First-principles data

r²SCAN+rVV10 run on RbBiCdTe₃ [P2₁/m, No. 11] finished: formation enthalpy = -0.7 eV per atom
r²SCAN run on HfBe [Cmcm, No. 63] finished: Bader partial charge averaged over Hf sites = 0.97 e